Simulation summary

At the HSE06 at r2SCAN's lattice level, the La_Hf–Si_Hf complex in m-hafnia (charge state -1, C1 symmetry) (remark: the structure may be metastable in r2SCAN) shows a mean distance from Si to 3 O neighbours (for the defect's Si) of 1.650 Å. According to ωB97X-D3(BJ), the SiCl(CH₃)(OCH₃)₂ + CH₃OH → SiCl(OCH₃)₃ + CH₄ TS (protolysis, gas phase) (singlet reaction channel) has a Si-C distance (breaking bond) of 2.12 Å, a Si-C Mayer bond order (breaking bond) of 0.75, a H-O distance (breaking bond) of 1.15 Å, a H-O Mayer bond order (breaking bond) of 0.49, a Si-O distance (forming bond) of 1.80 Å and a Si-O Mayer bond order (forming bond) of 0.73. According to RPBE on r2SCAN geometries, Nb-for-Ta substitution in amorphous Cu₅₀Ta₅₀ (mean of the per-site values) (remark: not checked against measurements; a learned potential made the glass; only 2 sites gave a value) has a substitution energy (against bulk Nb and bulk Ta) of -0.03 eV. According to rev-vdW-DF2//r2SCAN+rVV10, the reaction 1/2 Br2(g) → Br(surface) on Br-adsorbed Ag(111) (θ = 10.4 Br/nm², initially adsorbate-free surface) (surface area of 0.86 nm² per cell) (remark: r2SCAN+rVV10 missed its lab check; a rebuilt layer, which a real surface needn't reach) has a mean reaction energy (from zero up to this coverage) of -1.18 eV and a mean reaction energy (from 7.0 per nm² up to this coverage) of -0.78 eV. According to r2SCAN-D4/SMD//B3LYP-D4, the aqueous cleavage of the Si-N bond of Si(OH)3-NHSi(OH)3 (a cluster model of silicon nitride) by F⁻ with NH4⁺ (3 further explicit waters, etchant at 1 mol/L, its parts already together, associative path) (remark: this method missed its lab check; the change with temperature is unreliable; ωB97M-V's Si-N barriers are far below those from measured etch rates) has a log10 of the Eyring rate per bond in s⁻¹ (80 °C, 1 mol/L of preassociated etchant) of 6.8. At the rev-vdW-DF2 level, the reaction Si2H6* → SiH3SiH2* + H* on Si-terminated C54-TiSi2(111) precovered with 15.4 F per nm² (1.36 nm² cell) (remark: this method missed its lab check on clean surfaces' barriers; the surface itself rearranges; the layer rearranges into a lower form than its reference; it may split as it lands; the layer has a lower arrangement that the search missed; counts from the reactant's rearranged layer; the top may be too high, as its layer is in a higher form than the reactant's; may include a further rebuilding of the surface) shows an activation barrier from the adsorbed reactant of 1.58 eV. At the r²SCAN level, Ti at the Σ5 (210)[001] symmetric tilt grain boundary in bcc W (substituting for W, 1.11 solute atoms per nm²) shows a shortest Ti-W distance of 2.76 Å, a Bader charge of the Ti solute of 1.31 e and an expansion normal to the boundary, relative to the clean one of 0.01 Å. At the rev-vdW-DF2 on r2SCAN+rVV10 geometries level, one Cr atom on free-standing monolayer 1H-MoS2 with two S vacancies, one in each face and as close as they can be, at 2% biaxial tension (remark: the same calculation in r2SCAN+rVV10 missed its lab check) shows a binding energy (at its deepest site, against the free atom, positive if bound) of 2.82 eV and an energy relative to an adatom on the pristine sheet (at its deepest site) of -1.37 eV. According to ωB97M-V/SMD//B3LYP-D4, zinc–oxygen bond breaking in Zn(OH)(H₂O)₂–OIn(OH)₂(H₂O) on reaction with HCl in water (cluster model of an oxide of indium, gallium, zinc or tin, for example IGZO or ITO) (3 additional explicit water molecules, 1 M preassociated etchant, incoming ligand binds to the metal first) (remark: this method missed its lab check; includes the metal's uptake of water; the metal may hold too few waters; forms with a further bridge, which can be much lower, were left out) has a Gibbs energy of the reactant complex relative to the separated reactants (25 °C) of -79.9 kJ/mol, a Gibbs energy of the first transition state relative to the separated reactants (Zn-Cl forms, 25 °C) of -65.5 kJ/mol, a Gibbs energy of the intermediate relative to the separated reactants (with the bond whole and a new group other than water on the metal, 25 °C) of -100.8 kJ/mol, a Gibbs energy of the second transition state relative to the separated reactants (Zn-O forms and Zn-O breaks, 25 °C) of -59.5 kJ/mol and a Gibbs energy of the product complex relative to the separated reactants (25 °C) of -81.8 kJ/mol. At the DD-PBE0 on HSE06 geometries level, Co_Si in zinc-blende SiGe (space group F4̄3m) (an ordered alloy, charge 0, spin 1/2, about C3v symmetry, nucleus: Si with 4 Ge at 2.39 to 2.40 Å, 3.92 Å from the atom with the most spin, mean of 3 alike) (remark: may be spin-contaminated; the isotropic part lacks core polarization) shows an isotropic ²⁹Si hyperfine coupling a of -7.19 MHz and an axial ²⁹Si hyperfine coupling b (A∥ = a + 2b) of 0.31 MHz. According to ωB97M-V//ωB97X-D3(BJ), the vapor-phase conversion of W(CO)₅ into WHF(CO)₅ via HF oxidative addition (remark: this method missed its lab check on activation energies) has an activation enthalpy at 298 K (from separated reactants, singlet path) of 51.1 kJ/mol. According to r²SCAN, Rh_Ga in luzonite Ga₃AlAs₄ (space group P4̄3m) (alloy with an ordered atomic arrangement) (remark: the spin is unsure) has a unpaired electrons (charge +2) of 0.0, a unpaired electrons (charge +1) of 1, a unpaired electrons (charge -2) of 2, a local moment on the Rh atom (charge +1, in its PAW sphere) of 0.40 μB and a local moment on the Rh atom (charge -2, in its PAW sphere) of 1.02 μB. At the rev-vdW-DF2 level, SiH₂Cl₂* dissociation to SiHCl₂* + H* on the (110) face of Si-terminated Mo₃Si carrying 3.7 PF₃ per nm² (in-plane cell area 1.35 nm²) (remark: not checked against measurements; the layer rearranges into a higher form than its reference, and a lower one may exist; an adsorbed state may be short-lived) shows a reaction energy (each species adsorbed separately) of -0.24 eV. At the ωB97M-V/SMD//B3LYP-D4 level, the second transition state in the aqueous cleavage of the B-O bond of B(OH)2-OSi(OH)3 (a cluster model of borosilicate glass) by H3PO4 (no further explicit waters, etchant at 1 mol/L, associative path; at this point: B-O breaks) shows a B-O Wiberg bond order (bond to the leaving group) of 0.38, an intrinsic atomic orbital charge on the central B of 0.92 e and an intrinsic atomic orbital charge on the leaving O of -0.78 e. According to HSE06 ΔSCF on r2SCAN geometries, a Zn atom (with a share of the trapped electrons; neighbours O at 1.95, 2.00 and 2.13 Å; nearest metal Zn at 2.49 Å; 1.78 Å from the defect) at an O vacancy (charge 0; the missing O was bonded to 1 In, 1 Ga and 2 Zn; nearest metals Zn at 1.8 Å, In at 1.9 Å, Zn at 1.9 Å, Ga at 2.5 Å and Zn at 3.4 Å) in non-crystalline In–Ga–Zn oxide with [In]:[Ga]:[Zn] = 1:1:2 (remark: not checked against measurements; a learned potential made the glass) has a core-level Zn 2p binding-energy shift (relative to its element's mean in the defect-free film) of 0.06 eV. According to optB86b-vdW on r2SCAN geometries, vacancy-assisted Cd migration in vanadium aluminum carbide (V₂AlC) (space group P6₃/mmc) (occupying the Al lattice site, associated with a missing Al atom) (remark: not checked against measurements) has a solute-vacancy binding energy (positive if they attract) of 0.01 eV. According to ωB97X-D3(BJ), the pre-reaction complex of the gas-phase protolysis TaF₅ + CH₃SH → Ta(CH₃S)F₄ + HF (2S+1 = 1) has an entropy at 298 K and 1 bar relative to the separated reactants of -150.4 J/(mol K) and a total Hirshfeld charge on the first reactant's atoms of -0.30 e. According to r²SCAN, an O atom (bonded to 2 In and 2 Zn; 2.99 Å from the defect) at an O vacancy holding one H (charge +1; as H on metal; the missing O was bonded to 2 Ga and 1 Zn; nearest metals Ga at 1.7 Å, Zn at 2.2 Å, Ga at 2.9 Å, Ga at 3.0 Å and Zn at 3.3 Å) in non-crystalline In–Ga–Zn oxide with [In]:[Ga]:[Zn] = 1:2:1 (remark: such values missed their lab check; a learned potential made the glass; includes a lasting rearrangement of the glass; the sign means little, as η is near 1) has a quadrupole coupling C_Q of ¹⁷O of 1.70 MHz and a field-gradient asymmetry η of 0.97. According to r²SCAN, Be on Ga's site next to Cl on O's site in β-Ga2O3 (space group C2/m) (charge +2, at a 4-fold site of Ga and a 3-fold site of O, C1 symmetry, local vibrational mode: the highest of 2) (remark: the ground state's spin is unsure) has a share of the mode's kinetic energy (on the defect's Be) of 0.66, a share of the mode's kinetic energy (on an O 1.57 Å from the defect's Be) of 0.17 and a share of the mode's kinetic energy (on an O 1.58 Å from the defect's Be) of 0.10. At the PBEsol level, the band of the Si-N stretch of NH2 bonded to Hf and Si (4 modes per cell) at the reacting site after the step N-HfCl3* + N2H4 → N-HfCl2(NHNH2)* + HCl (earlier: HfCl4 binds at N-H and loses Cl as HCl) on β-Si₃N₄(0001) with NH₂ and NH coverages of 6.0 and 6.0 nm⁻² (in-plane cell area of 1.5 nm²) (remark: such values missed their lab check in r2SCAN+rVV10; the product may have lower forms) shows a harmonic wavenumber (intensity-weighted mean) of 787 cm-1. According to r²SCAN, Pt on Si's site with added H near the interface of SiO2 on Si0.75Ge0.25(001) strained to Si (3.4 Å into the Si0.75Ge0.25 from interface 1) (remark: one site in one model; not checked against measurements) has a binding energy (positive if bound) relative to a free H atom (charge +1 before and after) of 2.46 eV, a binding energy (positive if bound) relative to a free H atom (charge 0 before and after) of 2.31 eV, a binding energy (positive if bound) relative to a free H atom (charge -1 before and after) of 2.61 eV, a binding energy (positive if bound) relative to a free H atom (charge -2 before and after) of 2.53 eV, a binding energy (positive if bound) relative to a free H atom (Fermi level at the VBM of Si0.75Ge0.25) of 2.31 eV and a binding energy (positive if bound) relative to a free H atom (Fermi level at mid-gap of Si0.75Ge0.25) of 2.52 eV. At the r²SCAN level, Si3Ge (P-4m2) with S on 2.08% of the Si sites (7.5×10²⁰ cm⁻³) (ordered alloy, periodic array of neutral dopants, site beside 2 Si and 2 Ge, at the undoped r2SCAN lattice, site symmetry mm2, no spin-orbit coupling) (remark: not checked against measurements; another form is close in energy, and other methods may prefer it; its carriers are neither clearly free nor bound) shows a shift of the valence band edge on doping (aligned at the host's cores) of -0.108 eV, a spectral weight kept by the valence band edge of 94 %, a share of the valence band edge on S of 2.1 %, a shift of the conduction band edge on doping (aligned at the host's cores) of -0.064 eV, a spectral weight kept by the conduction band edge of 93 % and a share of the conduction band edge on S of 2.6 %. According to LC-ωPBE-D3(BJ)/SMD//B3LYP-D4, Ge–Ge bond breaking in GeH(GeH₃)(OH)–GeH₃ by hydrolysis under acid (H₃O⁺) in aqueous medium, a molecular model of germanium (3 additional explicit water molecules, 1 M etchant, direct pathway without adduct formation) (remark: this method missed its lab check; probably too high, as the hydronium must stay beside the bond; ωB97M-V's barriers for Ge and SiGe are far above those from measured etch rates) has a Gibbs energy barrier at 25 °C (largest rise from the reactants or any minimum reached first) of 184.0 kJ/mol and a log10 of the Eyring rate per bond in s⁻¹ (25 °C, 1 mol/L of etchant) of -19.4. According to rev-vdW-DF2, an ordered monolayer of the thiol C11H25NS (R-SH → RS* + ½ H2, R = 11-aminoundecyl) on clean RuAl(110) surface (3.99 × 10¹⁴ molecules/cm², 1 per cell) (remark: this kind of calculation missed its lab check; r2SCAN+rVV10's magnetism here may be an artefact) has a monolayer thickness (from the uncoated surface's top atom to the molecules', not counting H) of 12.6 Å.